{"compound": "GaAlPtRh2IrMn2", "space_group": "I212121", "method": "N12", "remark": "doubtful: it includes the strain energy of another functional's geometry", "energy of mixing from Mn2IrRh2PtAl2 and Mn2IrRh2PtGa2 in the P-4m2 structure [meV/atom]": -0.641}